{"compound": "WSF → WS + F (gas phase)", "method": "B2GP-PLYP-D3(BJ)//ωB97X-D3(BJ)", "remark": "not checked against measurements; a ground state's spin is unsure; spin-contaminated", "bond dissociation energy at 0 K [eV]": 5.95}
{"compound": "gas-phase dissociation Ir(acac)(CO) → Ir(acac) + CO", "system": "acac: acetylacetonato", "method": "B2GP-PLYP-D3(BJ)//ωB97X-D3(BJ)", "remark": "not checked against measurements", "bond dissociation energy at 0 K [eV]": 3.26}
{"compound": "gas-phase dissociation SrCp → Sr + Cp", "method": "B2GP-PLYP-D3(BJ)//ωB97X-D3(BJ)", "remark": "not checked against measurements", "bond dissociation energy at 0 K [eV]": 3.06}
{"compound": "gas-phase dissociation InCl2(OPh) → InCl2 + OPh", "method": "B2GP-PLYP-D3(BJ)//ωB97X-D3(BJ)", "remark": "not checked against measurements; spin-contaminated", "bond dissociation energy at 0 K [eV]": 2.42}
{"compound": "removal of NH2 from gaseous TaO(NH2) to leave TaO", "method": "r²SCAN-D4//ωB97X-D3(BJ)", "remark": "not checked against measurements", "bond dissociation energy at 0 K [eV]": 4.11}
{"compound": "gas-phase dissociation ZnEt(nBu) → ZnEt + nBu", "method": "PBE0-D3(BJ)//ωB97X-D3(BJ)", "remark": "not checked against measurements", "bond dissociation energy at 0 K [eV]": 2.73}
{"compound": "the gas-phase dissociation SeO2F2 → SeO2F + F", "method": "PBE0-D3(BJ)//ωB97X-D3(BJ)", "remark": "not checked against measurements", "bond dissociation energy at 0 K [eV]": 3.23}
{"compound": "the gas-phase dissociation MnCl(CO)3 → Mn(CO)3 + Cl", "method": "PBE0-D3(BJ)//ωB97X-D3(BJ)", "remark": "not checked against measurements", "bond dissociation energy at 0 K [eV]": 3.93}
{"compound": "CoOF2 → CoF2 + O (gas phase)", "method": "CCSD(T)//ωB97X-D3(BJ)", "remark": "not checked against measurements; some of this molecule's thresholds have a large triples correction", "bond dissociation energy at 0 K [eV]": 2.04}
{"compound": "removal of C6H6 from gaseous W(C6H6)(CO)2 to leave W(CO)2", "method": "PBE0-D3(BJ)//ωB97X-D3(BJ)", "remark": "not checked against measurements", "bond dissociation energy at 0 K [eV]": 3.50}
{"compound": "SnH2(C2H4) → SnH(C2H4) + H (gas phase)", "method": "PBE0-D3(BJ)//ωB97X-D3(BJ)", "remark": "not checked against measurements", "bond dissociation energy at 0 K [eV]": 2.46}
{"compound": "the gas-phase dissociation CrOCl3 → CrOCl2 + Cl", "method": "r²SCAN-D4//ωB97X-D3(BJ)", "remark": "not checked against measurements", "bond dissociation energy at 0 K [eV]": 2.74}
{"compound": "C2F3I → CF2CI + F (gas phase)", "system": "parent molecule: trifluoroiodoethylene", "method": "PBE0-D3(BJ)//ωB97X-D3(BJ)", "remark": "not checked against measurements", "bond dissociation energy at 0 K [eV]": 4.81}
{"compound": "the gas-phase dissociation Ti(C5Me5)(OMe)3 → Ti(OMe)3 + C5Me5", "method": "ωB97M-V//ωB97X-D3(BJ)", "remark": "not checked against measurements", "bond dissociation energy at 0 K [eV]": 2.85}
{"compound": "gas-phase dissociation i-C3F7I → CF3CICF3 + F", "system": "parent molecule: heptafluoro-2-iodopropane", "method": "r²SCAN-D4//ωB97X-D3(BJ)", "remark": "not checked against measurements", "bond dissociation energy at 0 K [eV]": 4.27}
{"compound": "the gas-phase dissociation GeH(SiH3) → GeH + SiH3", "method": "ωB97M-V//ωB97X-D3(BJ)", "remark": "not checked against measurements", "bond dissociation energy at 0 K [eV]": 2.43}
{"compound": "gas-phase dissociation SnMe3Et → SnMe3 + C2H5", "method": "ωB97M-V//ωB97X-D3(BJ)", "remark": "not checked against measurements", "bond dissociation energy at 0 K [eV]": 2.79}
{"compound": "gas-phase dissociation AlH2(SMe) → AlH(SMe) + H", "method": "B2GP-PLYP-D3(BJ)//ωB97X-D3(BJ)", "remark": "not checked against measurements", "bond dissociation energy at 0 K [eV]": 3.48}
{"compound": "CF3CH2I → CH2ICF2 + F (gas phase)", "system": "parent molecule: 1,1,1-trifluoro-2-iodoethane", "method": "B2GP-PLYP-D3(BJ)//ωB97X-D3(BJ)", "remark": "not checked against measurements", "bond dissociation energy at 0 K [eV]": 5.09}
{"compound": "N2H → N2 + H (gas phase)", "system": "parent molecule: diazenyl radical", "method": "B2GP-PLYP-D3(BJ)//ωB97X-D3(BJ)", "remark": "not checked against measurements; the neutral has a lower form", "bond dissociation energy at 0 K [eV]": -0.41}
{"compound": "the gas-phase dissociation Zn(OMe)2 → Zn(OMe) + OCH3", "method": "ωB97M-V//ωB97X-D3(BJ)", "remark": "not checked against measurements", "bond dissociation energy at 0 K [eV]": 3.48}
{"compound": "gas-phase dissociation MoCl4(NEt2) → MoCl3(NEt2) + Cl", "method": "PBE0-D3(BJ)//ωB97X-D3(BJ)", "remark": "not checked against measurements", "bond dissociation energy at 0 K [eV]": 2.37}
{"compound": "SiH2Br → SiH2 + Br (gas phase)", "method": "ωB97M-V//ωB97X-D3(BJ)", "remark": "not checked against measurements", "bond dissociation energy at 0 K [eV]": 2.84}
{"compound": "AsO2F → AsOF + O (gas phase)", "method": "ωB97M-V//ωB97X-D3(BJ)", "remark": "not checked against measurements", "bond dissociation energy at 0 K [eV]": 2.48}
{"compound": "gas-phase dissociation PhNMe2 → Ph + NMe2", "system": "parent molecule: N,N-dimethylaniline", "method": "PBE0-D3(BJ)//ωB97X-D3(BJ)", "remark": "not checked against measurements", "bond dissociation energy at 0 K [eV]": 3.91}
{"compound": "removal of NH2 from gaseous Mg(NH2)2 to leave Mg(NH2)", "method": "B2GP-PLYP-D3(BJ)//ωB97X-D3(BJ)", "remark": "not checked against measurements", "bond dissociation energy at 0 K [eV]": 3.55}
{"compound": "gas-phase dissociation AsH2(OSiMe3) → AsH(OSiMe3) + H", "method": "B2GP-PLYP-D3(BJ)//ωB97X-D3(BJ)", "remark": "not checked against measurements", "bond dissociation energy at 0 K [eV]": 2.83}
{"compound": "gas-phase dissociation Ti(CF3)(OMe)3 → Ti(OMe)3 + CF3", "method": "PBE0-D3(BJ)//ωB97X-D3(BJ)", "remark": "not checked against measurements", "bond dissociation energy at 0 K [eV]": 2.47}
{"compound": "gas-phase dissociation HNsBu2 → CH3CH2CH(CH3)NH + CH3CHCH2CH3", "system": "parent molecule: di-sec-butylamine", "method": "ωB97M-V//ωB97X-D3(BJ)", "remark": "not checked against measurements", "bond dissociation energy at 0 K [eV]": 3.43}
{"compound": "gas-phase dissociation MnMe(CO)2 → Mn(CO)2 + CH3", "method": "r²SCAN-D4//ωB97X-D3(BJ)", "remark": "not checked against measurements", "bond dissociation energy at 0 K [eV]": 1.56}
{"compound": "gas-phase dissociation GaEt3 → GaEt2 + C2H5", "method": "r²SCAN-D4//ωB97X-D3(BJ)", "remark": "not checked against measurements", "bond dissociation energy at 0 K [eV]": 2.71}
{"compound": "RuO2F2 → RuO2F + F (gas phase)", "method": "B2GP-PLYP-D3(BJ)//ωB97X-D3(BJ)", "remark": "not checked against measurements", "bond dissociation energy at 0 K [eV]": 3.17}